DFT results

monoclinic HfO2 in P21/c, interstitial H next to interstitial N, net spin 1 μB at charge +1 and 0 μB at charge 0, in a metastable form at charge 0; hybrid DFT (HSE06) (remark: one charge is never the lowest (negative U); such values missed their lab check); emission width at 0 K (electron capture at charge +1) 0.59 eV
monoclinic zirconium dioxide, Te at the O position (TeO), on O bonded to 3 Zr at 2.09 Å on average, magnetization 1 μB per cell at charge +1 and 0 μB per cell at charge 0; hybrid DFT (HSE06) (remark: it has rearranged away from the named sites; one charge is never the lowest (negative U); such values missed their lab check); emission width at 0 K (electron capture at charge +1) 0.50 eV
alpha-germanium, vacancy-F pair (V(Ge)–F(i)), net magnetization 1 μB (q = 0), 2 μB (q = -1); hybrid DFT (HSE06) (remark: the spin is unsure; such values missed their lab check); emission width at 0 K (electron capture at charge 0) 0.08 eV; emission width at 0 K (hole capture at charge -1) 0.05 eV
diamond cubic Si in Fd-3m, As on Si's site next to Se on Si's site, net spin 0 μB at charge +1 and 1 μB at charge 0; hybrid DFT (HSE06) (remark: such values missed their lab check); emission width at 0 K (electron capture at charge +1) 0.06 eV; emission width at 0 K (hole capture at charge 0) 0.06 eV
cubic gallium arsenide, Pt at the Ga position (PtGa), net magnetization 1 μB (q = 0), 0 μB (q = -1); DD-r²SCAN (remark: the spin is unsure; a lower electronic state was found; such values missed their lab check); emission width at 0 K (electron capture at charge 0) 0.09 eV; emission width at 0 K (hole capture at charge -1) 0.11 eV
wurtzite gallium nitride, Au at the Ga position (AuGa), net magnetization 3 μB (q = +1), 2 μB (q = 0); DFT (r2SCAN) (remark: such values missed their lab check); emission width at 0 K (electron capture at charge +1) 0.30 eV
quartz (silica) in P3_221, N at the O position (NO), net magnetization 2 μB (q = +1), 1 μB (q = 0); HISS (remark: such values missed their lab check); emission width at 0 K (electron capture at charge +1) 0.77 eV
beta-silicon nitride, Mg-vacancy pair (MgSi–VN), on N bonded to 3 Si at 1.73 Å on average, magnetization 0 μB per cell at charge -1 and 1 μB per cell at charge -2; HISS (remark: such values missed their lab check); emission width at 0 K (hole capture at charge -2) 0.56 eV
4H-silicon carbide in P6_3mc, interstitial Ti atom (Ti(i)), net magnetization 1 μB (q = +3), 2 μB (q = +2); DFT (r2SCAN) (remark: such values missed their lab check); emission width at 0 K (electron capture at charge +3) 0.39 eV
α-Al2O3 in R-3c, Os on Al's site, net spin 2 μB at charge +1 and 1 μB at charge 0; DD-r²SCAN (remark: such values missed their lab check); emission width at 0 K (electron capture at charge +1) 0.74 eV; emission width at 0 K (hole capture at charge 0) 0.72 eV
wurtzite aluminum nitride, Si at the Al position (SiAl), net magnetization 1 μB (q = 0), 0 μB (q = -1); DD-r²SCAN (remark: one charge is never the lowest (negative U); a lower electronic state was found; such values missed their lab check); emission width at 0 K (hole capture at charge -1) 0.69 eV
zinc-blende Si0.5Ge0.5 in F-43m, Si vacancy (VSi), ordered-alloy cell, N↑ − N↓ equivalent to 3 μB with defect charge -1 and 2 μB with defect charge -2; hybrid DFT (HSE06) (remark: the spin is unsure; such values missed their lab check); emission width at 0 K (electron capture at charge -1) 0.05 eV; emission width at 0 K (hole capture at charge -2) 0.11 eV
HfZrO4 in Pc, Mn on Hf's site, net spin 4 μB at charge -1 and 5 μB at charge -2; DD-r²SCAN (remark: the host also self-traps holes; such values missed their lab check); emission width at 0 K (hole capture at charge -2) 0.55 eV
β-gallium(III) oxide in C2/m, As at the O position (AsO), on O bonded to 3 Ga at 1.87 Å on average, magnetization 0 μB per cell at charge +1 and 1 μB per cell at charge 0, not the lowest-energy form at charge 0; DD-r²SCAN (remark: one charge is never the lowest (negative U); the host also self-traps holes; such values missed their lab check); emission width at 0 K (hole capture at charge 0) 0.53 eV
C in Fd-3m, Be on C's site, net spin 3 μB at charge +1 and 2 μB at charge 0; DD-r²SCAN (remark: the spin is unsure; such values missed their lab check); emission width at 0 K (electron capture at charge +1) 0.46 eV
zincite (zinc oxide), interstitial N atom (N(i)), net magnetization 2 μB (q = +1), 1 μB (q = 0); HISS (remark: such values missed their lab check); emission width at 0 K (hole capture at charge 0) 0.52 eV